HSE06 run on diamond cubic Si in Fd-3m, Au on Si's site next to Sn on Si's site, charge +1, spin 1, about C3v symmetry, nucleus: Sn with 3 Si at 2.54 Å and 1 Au at 2.70 Å, part of the defect, 2.7 Å from the atom with the most spin (remark: the ground state is unsure; rough, as it's sensitive to the k-mesh; the isotropic part lacks core polarization) finished: A(¹¹⁹Sn) principal value (smallest in magnitude) = 53.2 MHz, intermediate-magnitude principal component of the tin-119 hyperfine interaction = 53.2 MHz, A(¹¹⁹Sn) principal value (largest in magnitude) = 67.3 MHz